DFT results

Q: What does DFT-LDA give for Mg3CdHgSSe4 (Pm) (remark: doubtful: it includes the strain energy of another functional's geometry)?
A: The Cd₄HgSSe₄–Mg₄HgSSe₄ mixing energy (R3m endmembers as reference) is 4.002 meV atom⁻¹.